Calculated properties

tetragonal Ag3Cu2(101) (P4/mmm, No. 123), 11.1 Å slab by r²SCAN+SOC => D(E) averaged from about 0.2 eV below to about 0.2 eV above E_F 0.282 states/eV per atom
rhombohedral TiVO3 (R32, No. 155), neutral vanadium vacancy defect, supercell of 40 atoms by PBE0 (remark: doubtful: the moment doesn't fit the electron count, so bands are partly filled on this k-mesh) => theoretical largest gap near E_F 0.696 eV, theoretical occupied-unoccupied gap 0.000 eV, total magnetic moment per cell 2 μB, maximum local spin moment 2.207 μB
monoclinic Nb5V (C2/m, No. 12), niobium-site tantalum (site 3 of 3), 1/20 substitution by DFT-HSE06 => substitutional energy 0.1 eV
tetragonal FePdAl2 (P4/mmm, No. 123), aluminum-site zinc, 1/16 substitution by DFT-r2SCAN => substitutional energy 1.1 eV
orthorhombic Ta5Ru6Cu(001) (Immm, No. 71), 13.1 Å slab by DFT-PBEsol => E_vac − E_F 4.9 eV
trigonal W5MoN6 (P3m1, No. 156), neutral nitrogen vacancy defect (site 3 of 6), supercell size: 48 atoms, reference: pure elements by DFT-r2SCAN => E_form 1.6 eV
rhombohedral TaW6 (R-3, No. 148) by DFT-HSE06 (remark: doubtful: it includes the strain energy of another functional's geometry) => formation energy per atom -0.1 eV/atom
1T-hafnium ditelluride, nanosheet, thickness 1 layer by rev-vdW-DF2 => D(E) averaged from about 0.2 eV below to about 0.2 eV above E_F 0.290 states/eV per atom